DFT results

At the vdW-DF2 level, HfCl4 on unpassivated, bare Ir(111) (adsorbed as the whole molecule, 0.98 per square nanometre) (remark: the same calculation in r2SCAN+rVV10 missed its lab check) shows an adsorption energy (negative if bound) of -0.85 eV. At the HSE06 on r2SCAN geometries level, an In atom (neighbours O at 2.05, 2.10, 2.13, 2.18 and 2.18 Å; nearest metal Zn at 3.05 Å; 4.47 Å from the defect) at an O vacancy (charge +1; the missing O was bonded to 1 In and 2 Ga; nearest metals In at 1.4 Å, Ga at 1.8 Å, Ga at 3.2 Å, Ga at 3.3 Å and Ga at 3.4 Å) in amorphous multicomponent oxide with In, Ga and Zn cations in a mole ratio of 1:4:1 (remark: not checked against measurements; a learned potential made the glass; this method's Ga and In couplings were 30 to 70% too small in two measured radicals; the isotropic part lacks core polarization; this form is never the stable one in HSE06) shows an isotropic ¹¹⁵In hyperfine coupling of 30.4 MHz, a principal ¹¹⁵In hyperfine value (smallest in size) of 27.9 MHz, a principal ¹¹⁵In hyperfine value (middle in size) of 28.2 MHz and a principal ¹¹⁵In hyperfine value (largest in size) of 35.0 MHz. According to r2SCAN+SOC, LaOs2B2 [Fddd] (r2SCAN structure, axes a < b < c) has a mean Fermi velocity of 3.94 ×10⁵ m/s. At the optB88-vdW//rev-vdW-DF2 level, the reaction Ti(CH3C(CH3)O)* → Ti* + CH3C(CH3)O* on Si-terminated C54-TiSi2(111) (remark: this method puts whole depositions too far uphill) shows a reaction energy (each species adsorbed separately) of 0.82 eV. At the LDA + Kubo-Greenwood on PBEsol geometries level, randomly placed Ni vacancies in NiSi [Pnma] (12.0 per 100 lattice sites, or 24% of the Ni sites, atoms at rest, averaged over directions) (remark: not checked against measurements; a cell changed shape, which a film might not allow) shows a residual resistivity of 93.6 μΩ cm and a residual resistivity per defect concentration of 7.8 μΩ cm per % of sites. At the PBE0-D3(BJ)//ωB97X-D3(BJ) level, gaseous AlMeBr2 (name: dibromo(methyl)aluminium) shows a vertical ionization energy of 10.28 eV and an adiabatic ionization energy of 9.84 eV. At the DFT (r2SCAN) level, an O atom (bonded to 1 In and 2 Ga; 3.14 Å from the defect) at an O vacancy holding one H (charge -1; as H on metal; the missing O was bonded to 2 In and 2 Zn; nearest metals In at 2.0 Å, Zn at 2.0 Å, In at 2.5 Å, Zn at 2.8 Å and Ga at 3.6 Å) in non-crystalline InGaZnO4 (remark: such values missed their lab check; a learned potential made the glass; it may ionize in a larger cell; metals trap two of the electrons, and in HSE06 such forms are almost never as stable as charge +1) shows a quadrupole coupling C_Q of ¹⁷O of 4.54 MHz and a field-gradient asymmetry η of 0.60. At the RPBE//r2SCAN+rVV10 level, the reaction O(g) → O(surface) on Cu(111) surface carrying 4.6 adsorbed oxygen atoms per nm², with no termination before adsorption (surface area of 0.66 nm² per cell) (remark: r2SCAN+rVV10 missed its lab check) shows a mean reaction energy (from zero up to this coverage) of -4.07 eV. According to PBE0-D3(BJ)/SMD//B3LYP-D4 with no outer waters, the aqueous conversion of [Zr(NH2O)(OH)3(H2O)2] (distorted pentagonal bipyramidal, singlet, ligand bound by 1 O on N and 1 amine N) to [Zr(NH2OH)(OH)4] (trigonal bipyramidal, singlet, ligand bound by 1 O on N, protonated at amine N) (balanced by liquid water; ligand, in any protonation state: hydroxylamine) (remark: not checked against measurements) has a standard Gibbs energy change at 25 °C of -4.4 kJ/mol. At the PBEsol at r2SCAN's lattice level, a pair made of a hafnium dopant on an aluminum site and interstitial hydrogen (Hf(Al)–H(i)) in α-Al2O3 (charge -1, C1 but nearly C3 symmetry, local vibrational mode: the highest of 3, mainly a stretch of Hf-H) shows a harmonic wavenumber of 2330 cm-1. According to r2SCAN ΔSCF, an O atom (neighbours Zn at 1.88 Å (which has 3 O), In at 2.16 Å (5 O), In at 2.23 Å (6 O), In at 2.51 Å (6 O); 2.62 Å from the defect) at an O vacancy (charge +2; the missing O was bonded to 2 In and 2 Zn; nearest metals In at 2.2 Å, Zn at 2.3 Å, Zn at 2.4 Å, In at 2.6 Å and Zn at 3.4 Å) in amorphous In-Zn oxide (In:Zn = 1:2) (remark: not checked against measurements; a learned potential made the glass; includes a lasting rearrangement of the glass; without the cell's charged background, about 0.2 eV higher per unit of positive charge) has a core-level O 1s binding-energy shift (relative to its element's mean in the defect-free film) of 0.34 eV. According to transition-state theory on r2SCAN+rVV10, the reaction [C5H9O2]* + MoO2Cl2 → Cl* + [C5H9O2]MoO2Cl* at a full inhibitor layer of pivalic acid (bound by tBuCOOH → C5H9O2* + ½ H2; 3.9 per nm²), less one molecule per cell, on bare TiN(100) (1.78 nm² cell, gas at 10 Pa) (remark: not checked against measurements; a higher saddle may lie on the way; an unconfirmed saddle; other bonds change too; the adsorbed precursor is ionized, so this holds only at about one per cell; the product can fall back, so it assumes a further step that takes 1 s; with estimated vibrations) has a log10 of the net rate per site in s⁻¹, ignoring competing reactions (250 °C) of -20.4, a log10 of the net rate per site in s⁻¹, ignoring competing reactions (400 °C) of -19.3 and a log10 of the net rate per site in s⁻¹, ignoring competing reactions (550 °C) of -18.5. According to HSE06-D3(BJ)//r2SCAN+rVV10, the reaction BH3(g) + H* → BH2* + H2(g) (exchange with a surface group; the two bonds swap partners) at a surface Si atom on hydrogen-terminated Si(111) surface (A = 1.15 nm² per surface cell) (remark: not checked against measurements; a higher saddle may lie on the way; no saddle was found) has an activation barrier (from the adsorbed state) of 0.90 eV. At the LC-ωPBE-D3(BJ)/SMD//B3LYP-D4 with no outer waters level, the aqueous conversion of [Hf(C2H3O2)(OH)5]²⁻ (distorted pentagonal bipyramidal, singlet, ligand bound by 2 carboxyl O) to [Hf(C2H3O2)(OH)5]²⁻ (octahedral, singlet, ligand bound by 1 carboxyl O) (ligand, in any protonation state: acetate) (remark: not checked against measurements) shows a standard Gibbs energy change at 25 °C of -5.7 kJ/mol. According to RPBE-D3//r2SCAN+rVV10, S/β-Si3N4(0001) (6.0 NH2 nm⁻², 6.0 NH nm⁻²) (coverage 0.67 per nm², reacted: NSH2 (with NH2 from the surface, on Si)) (remark: not checked against measurements; other products may be lower) has a reactive adsorption energy from the gas (negative if exothermic) of -2.14 eV. According to ωB97M-V/SMD//B3LYP-D4 with 12 explicit outer waters plus a DLPNO-CCSD(T) correction found without them, [Co(NH3)2(H2O)4]^3+ + NH3 <=> [Co(NH3)3(H2O)3]^3+ + H2O (aqueous) (remark: the same calculation in ωB97M-V/SMD missed its lab check; the method's mean absolute error on like measurements is 2.3 log units; a species may have a lower form) has a log10 of the binding constant at 25 °C of 7.5. At the ωB97M-V/C-PCM//B3LYP-D4 level, the silicon nitride wet-etch step in which water, aided by H2SO4, cleaves the Si-N bond of the model cluster Si(NHSiH3)2(OH)-NHSiH3 in aqueous solution (with 3 extra water molecules treated explicitly, 1 mol L⁻¹ preassembled etchant, via an associative pathway) (remark: this method missed its lab check; the change with temperature is unreliable; ωB97M-V's Si-N barriers are far below those from measured etch rates) shows a log10 of the Eyring rate per bond in s⁻¹ (80 °C, 1 mol/L of preassociated etchant) of 6.1 and a log10 of the Eyring rate per bond in s⁻¹ (160 °C, 1 mol/L of preassociated etchant) of 5.2. At the DFT (r2SCAN) level, an O atom (bonded to 2 In and 1 Zn at 1.98 to 2.06 Å) in amorphous multicomponent oxide with In, Ga and Zn cations in a mole ratio of 2:2:1 (undefected host, quenched structure no. 2) (remark: such values missed their lab check; a learned potential made the glass) shows a quadrupole coupling C_Q of ¹⁷O of 5.26 MHz and a field-gradient asymmetry η of 0.17. At the r2SCAN+rVV10 level, a single Rh adatom on α-cristobalite SiO2(101) with 4.9 F per nm² (unreacted with the surface) (remark: this method missed its lab check; an atom lies within the surface) shows a binding energy against the free atom (positive if bound) of 0.87 eV. At the RPBE on r2SCAN geometries level, Ag substituting for Ta in amorphous TaC (averaged over sites) (remark: not checked against measurements; a learned potential made the glass; some hops differ from the host atom's; other atoms move most in some hops; some hops don't start from their lowest state; only 2 sites gave a value; sites were chosen for an easy hop of the host's atom) shows an activation energy of the vacancy hop relative to Ta's own (barrier difference less binding) of -1.18 eV. According to transition-state theory on HSE06-D3(BJ)//r2SCAN+rVV10, tetrakis(tert-butoxo)hafnium adsorbed on a-TiO2 with an OH site density of 4.1 sites/nm² (at a gas pressure of 10 Pa, in a 1.46 nm² simulation cell) (remark: not checked against measurements; crowded by its periodic images; one patch of a glass that a learned potential made) has a log10 of the equilibrium fractional coverage by the intact molecule, ignoring reactions (250 °C) of 0.0. According to DFT (PBEsol), wurtzite GaN alloyed with Ca and Si at 12.5% and 12.5% of the cation sites, respectively (zero pressure, one Ga36Ca6Si6N48 SQS) (remark: not checked against measurements) has a lattice constant a of 3.225 Å and a lattice constant c of 5.211 Å. At the DFT (r2SCAN) level, an O atom (bonded to 1 In and 2 Ga; 2.56 Å from the defect) at an O vacancy holding one H (charge -1; as H on metal; the missing O was bonded to 3 In; nearest metals In at 1.7 Å, In at 2.1 Å, In at 2.3 Å, Ga at 3.0 Å and Zn at 3.1 Å) in amorphous In-Ga-Zn oxide (In:Ga:Zn = 4:2:3) (remark: not checked against measurements; a learned potential made the glass; it may ionize in a larger cell; metals trap two of the electrons, and in HSE06 such forms are almost never as stable as charge +1; without the cell's charged background, about 0.2 eV higher per unit of positive charge; with the core hole its sign may differ) shows an initial-state O 1s binding-energy shift (relative to its element's mean in the defect-free film) of 0.04 eV and an initial-state O 1s binding-energy shift (relative to the same atom without the defect) of 0.14 eV. At the HSE06 on r2SCAN geometries level, a Zn atom (bonded to 5 O; 2.58 Å from the defect) at an O vacancy (charge 0; the missing O was bonded to 1 Ga and 2 Zn; nearest metals Zn at 1.6 Å, Ga at 1.6 Å, Zn at 2.2 Å, Zn at 2.6 Å and Ga at 3.3 Å) in amorphous multicomponent oxide with In, Ga and Zn cations in a mole ratio of 1:3:6 (remark: such values missed their lab check; a learned potential made the glass) shows a quadrupole coupling C_Q of ⁶⁷Zn of 17.9 MHz.